| crystal | symmetry | case | theory | remark | result |
|---|---|---|---|---|---|
| 4H-SiC | - | point defect Rh_C, 4H structure, rhodium relaxes away from the quasi-cubic carbon site, net charge -1, ignoring scattering by free carriers, mean over all directions | HSE06 (partly with r2SCAN force constants) + T-matrix and Boltzmann transport | the same calculation in r2SCAN missed its lab check on dopants that give free carriers; the defect's scattering is probably a little low; from a small supercell, whose images affect the defect strongly | lattice thermal conductivity at 300 K (1e17 defects/cm³) 465 W/(m K); lattice thermal conductivity at 300 K (1e18 defects/cm³) 424 W/(m K); lattice thermal conductivity at 300 K (1e19 defects/cm³) 310 W/(m K); lattice thermal conductivity at 300 K (1e20 defects/cm³) 148 W/(m K) |
| zinc-blende ZnTe | - | point defect C_Te, net charge -2 per defect, number density 1 x 10^20/cm^3, scattering by free charge carriers excluded | PBEsol (partly with r2SCAN force constants) + T-matrix and Boltzmann transport | the same calculation in r2SCAN missed its lab check on dopants that give free carriers; the defect's scattering is probably a little low | lattice thermal conductivity at 300 K (with only the defect's force-constant change) 14.8 W/(m K) |
| corundum-type Ga2O3 | - | point defect Si_i, net charge +4 per defect, number density 1 x 10^20/cm^3, scattering by free charge carriers excluded | r2SCAN + T-matrix and Boltzmann transport | this method missed its lab check on dopants that give free carriers; the defect's scattering is probably a little low | lattice thermal conductivity at 300 K (perpendicular to c) 11.5 W/(m K); lattice thermal conductivity at 300 K (along c) 12.4 W/(m K) |
| wurtzite BeO | #186 | point defect C_Be, charge state -2, off-site C (interstitial–vacancy-like), free-carrier scattering neglected, defect concentration 1×10²⁰ cm⁻³, directionally averaged | HSE06 (partly with r2SCAN force constants) + T-matrix and Boltzmann transport | the same calculation in r2SCAN missed its lab check on dopants that give free carriers | lattice thermal conductivity at 300 K (with only the defect's mass change) 371 W/(m K) |
| w-InN | - | point defect Mo_In, net charge +3 per defect, number density 1 x 10^20/cm^3, scattering by free charge carriers excluded | HSE06 (partly with r2SCAN force constants) + T-matrix and Boltzmann transport | the same calculation in r2SCAN missed its lab check on dopants that give free carriers; the defect's scattering is probably a little low; the change in the bonds probably reaches beyond the atoms calculated; from a small supercell, whose images affect the defect strongly | lattice thermal conductivity at 300 K (perpendicular to c) 56.0 W/(m K); lattice thermal conductivity at 300 K (along c) 56.1 W/(m K) |
| cubic AlP | - | point defect B_P, neutral charge state, spin moment 2 μB, defect density 1×10²⁰ cm⁻³ | HSE06 (partly with r2SCAN force constants) + T-matrix and Boltzmann transport | the same calculation in r2SCAN missed its lab check; leaves out scattering by the defect's spin or reorientation; rough, as its electronic state depends on the k-points; rough, as an atom is too loosely held to be harmonic | lattice thermal conductivity at 300 K (free paths limited by boundaries to 20 nm) 10.8 W/(m K); lattice thermal conductivity at 300 K (free paths limited by boundaries to 100 nm) 20.3 W/(m K); lattice thermal conductivity at 300 K (free paths limited by boundaries to 1000 nm) 28.6 W/(m K) |
| ZnInGaO4 | R3m | Sr on Ga's site, ordered model, charge -1, no free-carrier scattering, 1e20 defects/cm³, averaged over directions | r2SCAN + T-matrix and Boltzmann transport | this method missed its lab check on dopants that give free carriers; the real, disordered material conducts heat much less well | lattice thermal conductivity at 300 K (with only the defect's mass change) 23.8 W/(m K) |
| zinc-blende BP | - | point defect Y_B, 1E20 defects/cm3 of charge +2, Y relaxes away from the ideal site, phonon scattering by carriers not included | r2SCAN + T-matrix and Boltzmann transport | this method missed its lab check on dopants that give free carriers; rough, as its electronic state depends on the k-points; rough, as an atom is too loosely held to be harmonic; sensitive to a small gap between the defect's levels; its structure depends on the supercell's size | lattice thermal conductivity at 300 K (free paths limited by boundaries to 20 nm) 23.0 W/(m K); lattice thermal conductivity at 300 K (free paths limited by boundaries to 100 nm) 44.2 W/(m K); lattice thermal conductivity at 300 K (free paths limited by boundaries to 1000 nm) 64.1 W/(m K) |
| monoclinic HfO2 | P21/c | Ni on Hf's site, charge -2, 2 unpaired electrons, no free-carrier scattering, 1e20 defects/cm³, averaged over directions | PBEsol (partly with r2SCAN force constants) + T-matrix and Boltzmann transport | the same calculation in r2SCAN missed its lab check on dopants that give free carriers; the defect's scattering is probably a little low; leaves out scattering by the defect's spin or reorientation; the host's anharmonic force constants fit less well than usual | lattice thermal conductivity at 300 K (with only the defect's force-constant change) 9.80 W/(m K) |
| beta-Si3N4 | - | point defect Rh_Si, defects of charge +1 at 1×10²⁰ cm⁻³, no scattering by free electrons or holes, mean over crystal directions | PBEsol (partly with r2SCAN force constants) + T-matrix and Boltzmann transport | the same calculation in r2SCAN missed its lab check on dopants that give free carriers; may not be converged in the phonon mesh; this method makes the pure crystal's conductivity far too high | lattice thermal conductivity at 300 K (with only the defect's mass change) 80.0 W/(m K) |
| wurtzite AlN | - | point defect Ta_Al, q = +1, S = 1/2, no electron-phonon scattering, orientational average | r2SCAN + T-matrix and Boltzmann transport | this method missed its lab check on dopants that give free carriers; the defect's scattering is probably a little low; leaves out scattering by the defect's spin or reorientation; the force constants are rough | lattice thermal conductivity at 300 K (1e17 defects/cm³) 340 W/(m K); lattice thermal conductivity at 300 K (1e18 defects/cm³) 315 W/(m K); lattice thermal conductivity at 300 K (1e19 defects/cm³) 235 W/(m K); lattice thermal conductivity at 300 K (1e20 defects/cm³) 102 W/(m K); lattice thermal conductivity at 300 K (1e21 defects/cm³) 24.9 W/(m K) |
| cubic diamond (C) | - | point defect Sr_C, q = +1, 2S = 3, no scattering by free electrons or holes | HSE06 (partly with r2SCAN force constants) + T-matrix and Boltzmann transport | the same calculation in r2SCAN missed its lab check on dopants that give free carriers; leaves out scattering by the defect's spin or reorientation; from a small supercell, whose images affect the defect strongly | lattice thermal conductivity at 300 K (1e17 defects/cm³) 2580 W/(m K); lattice thermal conductivity at 300 K (1e18 defects/cm³) 2360 W/(m K); lattice thermal conductivity at 300 K (1e19 defects/cm³) 1500 W/(m K); lattice thermal conductivity at 300 K (1e20 defects/cm³) 441 W/(m K) |